Calculated properties

melt-quenched amorphous InGaZnO4 (quench rate 270 K/ps), O atom (bonded to 1 In, 2 Ga and 1 Zn at 1.92 to 2.15 Å), undefected host, quenched structure no. 4
functional: LAK on r2SCAN geometries
remark: such values missed their lab check; a learned potential made the glass
quadrupole coupling C_Q of ¹⁷O: -1.33 MHz